First-principles data

With HSE06 on r2SCAN geometries, we obtain for 4H-SiC (P63mc) with Mn on 2.78% of the Si sites (1.3×10²¹ cm⁻³) (periodic array of neutral dopants, site beside 4 C (quasi-cubic), at the undoped r2SCAN lattice, site symmetry 3m, no spin-orbit coupling) (remark: not checked against measurements; another form is close in energy, and other methods may prefer it) a mean energy of the second-lowest minority-spin Mn d level in the conduction band (above the valence band edge) of 4.93 eV, a bottom of the second-lowest minority-spin Mn d level in the conduction band (above the valence band edge) of 4.92 eV, a top of the second-lowest minority-spin Mn d level in the conduction band (above the valence band edge) of 4.94 eV, a filling of the second-lowest minority-spin Mn d level in the conduction band of 0.0 % and a share on Mn of the second-lowest minority-spin Mn d level in the conduction band of 39 %.